{"compound": "NbSSe", "system": "atomically thin sheet", "method": "DFT (PBEsol)", "length of lattice vector a [Å]": 3.358, "unit-cell parameter b [Å]": 5.835, "mean distance to the closest neighbouring atom [Å]": 2.495, "thickness between the outermost atoms [Å]": 3.329, "mean Se–neighbor distance (3 nearest neighbors) [Å]": 2.595}
{"compound": "triclinic Ge2Si", "space_group": "P-1", "system": "boron on the germanium site (site 3 of 4), sublattice concentration 1/16", "method": "optB88-vdW", "remark": "doubtful", "energy of substitution [eV]": 0.88}
{"compound": "orthorhombic ReCoP(010) surface", "space_group": "Pnma", "system": "3.8-Å-thick slab", "method": "DFT (PBEsol)", "mean distance to the closest neighbouring atom [Å]": 2.213, "slab thickness d between the centres of the outermost atoms [Å]": 2.454, "min. internuclear distance [Å]": 2.117}
{"compound": "monoclinic ordered In0.5Al0.375Ga0.125S0.5Se0.5", "space_group": "Pm", "method": "PBE+D3(BJ)", "average volume per atom [Å3/atom]": 25.2}
{"compound": "B20 cobalt monogermanide(001) surface", "space_group": "P213", "system": "7.0-Å-thick slab", "method": "DFT (r2SCAN)", "mean distance to the closest neighbouring atom [Å]": 2.331, "slab thickness d between the centres of the outermost atoms [Å]": 5.438, "min. internuclear distance [Å]": 2.299}
{"compound": "cubic ordered Al0.75Ga0.25N", "space_group": "Pm-3m", "system": "neutral antisite nitrogen on the aluminum sublattice, 32-atom simulation cell, with respect to the elemental phases", "method": "MACE-MPA-0 (machine-learned potential)", "formation energy E_f [eV]": 8.84}
{"compound": "tetragonal ordered Ge0.5Si0.5O2", "space_group": "I-4", "system": "neutral vacant silicon site, 30-atom simulation cell, with respect to the elemental phases", "method": "DFT-LDA", "remark": "doubtful: it includes the strain energy of another functional's geometry", "formation energy E_f [eV]": 12.38}
{"compound": "monoclinic TiSn2Se6", "space_group": "C2/m", "system": "atomically thin sheet, 1 monolayer", "method": "PBE+D3(BJ)", "E_vac − EF [eV]": 5.62}
{"compound": "YCo4Ni", "space_group": "Cmmm", "method": "revPBE", "magnetic moment [μB per atom]": 0.99}
{"compound": "tetragonal calcium diazenide (CaN2)", "space_group": "I4/mmm", "system": "(100) surface plane, 8.9-Å-thick slab", "method": "DFT (r2SCAN)", "surface energy σ [J/m²]": 0.74}
{"compound": "cubic Si4GeC3", "space_group": "P-43m", "method": "optB88-vdW", "average volume per atom [Å3/atom]": 12.9}
{"compound": "HfZr3N4", "space_group": "Pm-3m", "method": "DFT (PBE)", "density of states within about 0.4 eV of the Fermi energy [states/eV per atom]": 0.329, "mixing energy relative to ZrN and HfN in the Fm-3m structure [meV atom⁻¹]": 0.413}
{"compound": "tetragonal BaCdO2", "space_group": "P4/mmm", "method": "MACE-MPA-0 (machine-learned potential)", "bulk modulus K [GPa]": 76}
{"compound": "tantalum monocarbide (TaC)", "system": "(001) slab, with a thickness of about 9 Å", "method": "DFT (PBEsol)", "density of states within about 0.2 eV of the Fermi energy [states/eV per atom]": 0.317}
{"compound": "YSc4N5", "space_group": "R-3m", "system": "neutral N interstitial, 30-atom cell, from the pure elements", "method": "PET-OMat-S (machine-learned potential)", "formation energy E_f [eV]": 3.01}
{"compound": "ordered HfSe0.5S0.5Te", "system": "atomically thin sheet", "method": "DFT (PBE)", "remark": "doubtful: the cell and its end members may not have kept one structure", "alloy formation energy referenced to the corresponding HfSeTe and HfSTe sheets [meV atom⁻¹]": -1.461}